DFT results

1. Ga3AlN2Sb2 (space group Cm): DFT (r2SCAN) average nearest-neighbor distance at the 4-coordinate Sb site 2.872 Å
2. Ir4Ni (space group R-3m): PET-OMat-S (machine-learned potential) cell volume per atom 13.9 A^3/atom